First-principles data

At the RPBE//rev-vdW-DF2 level, AlH(CH3)2* → AlH(CH3)* + CH3* on the Al/Cu-terminated η2-CuAl(001) surface, indexed with b < c < a (remark: no saddle was found on the path) shows an E_max(proposed path) − E(adsorbed reactant) of 0.09 eV and a highest energy on the proposed pathway, relative to the vapour-phase reactant of -0.93 eV.
At the r2SCAN level, La on the Hf sublattice at the (110) twin boundary of monoclinic HfO2 (charge state -1, one solute atom per 1.15 nm²) (remark: not checked against measurements; no finite-size charge correction) shows a lowest segregation energy, referenced to a substitutional site in bulk HfO2 (negative values favour segregation) of -0.86 eV.
According to RPBE//rev-vdW-DF2, CHOH adsorbed on Ir(111) precovered with 2.5 Me-amd per nm² (1.61 nm² cell, Me-amd: N,N'-dimethylacetamidinate) (remark: the same calculation in rev-vdW-DF2 missed its lab check on clean surfaces; the clean surface's cell may differ in width) has a change in E_ads with respect to the pristine surface (positive = less strongly bound) of 0.26 eV.
According to HSE06 on r²SCAN geometries, a Zn atom (bonded to 4 O; 3.00 Å from the defect) at an O vacancy (charge +2; the missing O was bonded to 2 In and 1 Ga; nearest metals In at 2.3 Å, Ga at 2.6 Å, In at 2.8 Å, Zn at 3.0 Å and In at 3.8 Å) in amorphous 4:1:1 indium-gallium-zinc oxide (remark: such values missed their lab check; a learned potential made the glass) has a ⁶⁷Zn quadrupolar coupling constant C_Q of -29.0 MHz.
According to rev-vdW-DF2//r²SCAN+rVV10, the reaction Zn(CH3)2(g) → ZnCH3* + CH3* (dissociative adsorption; ZnCH3 goes to the As atom and CH3 to the Ga atom) at two top atoms that face each other across a trough (bare Ga and bare As) on clean GaAs (110) (1.35 nm² simulation cell) (remark: r2SCAN+rVV10 missed its lab check on barriers) has an E_a from the adsorbed state of 0.09 eV, a saddle-point energy relative to the separated reactants of -0.38 eV, an energy barrier of the reverse step of 0.25 eV and an overall reaction barrier, maximum energy rise from any state to a subsequent state of 0.09 eV.
According to r²SCAN+rVV10, the α-quartz SiO2(0001) slab with 9.7 F per nm², in which 2.1 O per nm² had each been exchanged for 2 F (in-plane supercell area: 1.44 nm2) has a mean QTAIM (Bader) atomic charge in the starting surface, surface Si subsequently bonded to 1 added F of 3.37 e, a Q_Bader (mean, after modification) of surface Si bonded to 1 added F of 3.39 e, a mean interatomic distance, prior to modification, along the Si–O back bonds that stay intact, for surface Si binding 1 added F of 1.610 Å and an average backbond length to O after the modification for surface Si bound to 1 of the added F (intact backbonds only) of 1.602 Å.
According to harmonic transition-state theory on rev-vdW-DF2, Ru(acac)2(CO)2* → Ru(CH3C(O)CHC(CH2)O)(acac)(CO)2* + H* on Ru(0001) with 4.4 C2H5 nm⁻² preadsorbed (1.59 nm² cell, acac: acetylacetonate) (remark: this method missed its lab check on clean surfaces' barriers; the layer rearranges into a higher form than its reference, and a lower one may exist; the search may have missed a lower arrangement of the layer; any barrier to entering the layer is left out; may be too fast, as any rise to the separated fragments isn't counted) has a log₁₀ of the reaction probability per gas-surface collision at 300 °C, without blocking by the layer of 0.0.
At the rev-vdW-DF2 level, the reaction H2* + I* → HI* + H* on Al-terminated Al3Ta(110) precovered with 6.5 I per nm² (periodic surface cell of 1.4 square nanometres) (remark: not checked against measurements; the layer rearranges into a higher form than its reference, and a lower one may exist; an adsorbed state may be short-lived; the surface itself rearranges; the layer rearranges into a lower form than its reference; the layer has a lower arrangement that the search missed) shows a ΔE_r (each adsorbed species calculated separately) of 0.05 eV.
According to ωB97X-D3(BJ), gaseous Mn(OH)(acac)⁺ (quintet, cation of: (acetylacetonato)(hydroxo)manganese) has a zero-point energy of 3.444 eV.
At the HSE06 level, an O vacancy defect near the interface of an amorphous SiO2 film with a β-Ga2O3(-201) substrate (6.1 Å from interface 1 on the β-Ga2O3 side, 4-fold Ga-coordinated site) (remark: one site in one model) shows a net spin polarization N↑ − N↓ in charge state 0 of 0.00 μB and a R_min(Ga-Ga) across the vacancy (charge 0) of 2.70 Å.
According to ωB97M-V/C-PCM//B3LYP-D4, HF2⁻ attack on the Si–N bond of Si(SiH3)2(NH2)–NHSiH3 (SiRN cluster model) in water (3 additional explicit H₂O, etchant at 1 mol L⁻¹, associative reaction path) (remark: this method missed its lab check; in ωB97M-V/SMD it lies below a neighboring minimum, so is no barrier from that side) has a Gibbs free energy of the first transition state (Si-F bond formation) relative to the separated reactants at 25 °C of 44.9 kJ mol⁻¹ and a ΔG(separated reactants → H-transfer TS3) at 25 °C of 17.1 kJ mol⁻¹.
At the harmonic transition-state theory on RPBE//rev-vdW-DF2 level, the elementary step Hf(NH2)F2* → HfF2* + NH2* on HfN(100) with mixed Hf/N termination shows a log10 k_f(200 °C) in s⁻¹ of -0.9, a log10 k_f(300 °C) in s⁻¹ of 1.4, a log10 k_f(400 °C) in s⁻¹ of 3.0 and a log10 of the reverse rate coefficient in s⁻¹ per surface site at 300 °C, for unit coverages of the reacting species of 9.3.